Computed values

| Compound | Symmetry | Theory | Remark | Formation energy [eV per atom] |
|---|---|---|---|---|
| tetragonal Ge₂La₂Sn | P4/mbm | HSE06 | doubtful: it includes the strain energy of another functional's geometry | -0.89 |
| trigonal Hf₂InNi₄Zn | P-3m1 | HSE06 | doubtful: it includes the strain energy of another functional's geometry | -0.39 |
| monoclinic Cd₈Hg₂SSe₆Te₃ | Pm | PET-OMAD-S+D3(BJ) (machine-learned potential) | - | -0.35 |
| triclinic Sn₂Ta₂Te₁₂TiZr | P1 | r2SCAN+rVV10 | doubtful: it includes the strain energy of another functional's geometry | -0.47 |
| rhombohedral Ge₆InTe₈ | R-3 | HSE06 | doubtful: it includes the strain energy of another functional's geometry | -0.03 |
| monoclinic S₄Te₂Ti₃ | C2/m | LDA | - | -1.21 |
| BaSrOsRhO6 | R3 | HSE06 | doubtful: it includes the strain energy of another functional's geometry | -1.81 |
| trigonal C₂HfSb₂Sc₃ | P3m1 | N12 | doubtful: it includes the strain energy of another functional's geometry | -0.73 |
| orthorhombic Ir₂Ti | Cmmm | r2SCAN-L | doubtful: it includes the strain energy of another functional's geometry | -0.80 |
| monoclinic Al₃Ga₃In₂S₄Te₄ | Cm | LDA | doubtful: it includes the strain energy of another functional's geometry | -0.50 |
| TiTaMoRh | F-43m | r2SCAN | - | -0.50 |
| trigonal AsBa₃PS₈ | P3m1 | PBEsol | - | -1.21 |
| rhombohedral AuNSr₂ | R-3m | vdW-DF2 | doubtful: it includes the strain energy of another functional's geometry | -0.95 |
| TaWNi12Ga2 | I4/mmm | LDA | doubtful: it includes the strain energy of another functional's geometry | -0.33 |
| monoclinic S₂SbSc₄Te₂ | C2/m | HSE06 | - | -1.62 |
| triclinic SSe₃Si₄ | P1 | rev-vdW-DF2 | - | -0.31 |
| Au4In4Te3Se5 | P1 | GAM | - | -0.28 |
| orthorhombic CuGe₂Mg₂Ni | Ibam | HSE06 | doubtful: it includes the strain energy of another functional's geometry | -0.26 |
| rhombohedral Ni₄O₈Sr | R-3m | LDA | doubtful: it includes the strain energy of another functional's geometry | -1.49 |
| tetragonal PtRh | P4/nmm | HSE06 | doubtful: it includes the strain energy of another functional's geometry | -0.03 |
| monoclinic C₂Nb₂V | C2/m | r2SCAN+D3(BJ)-ATM+SOC | - | -0.65 |
| monoclinic Cl₁₂Cs₂TaV | P2/m | MACE-MPA-0 (machine-learned potential) | - | -1.56 |
| triclinic Cu₄GeS₆Si | P1 | MACE-MPA-0 (machine-learned potential) | - | -0.39 |
| Al3BNP3 | Cm | r2SCAN | - | -0.51 |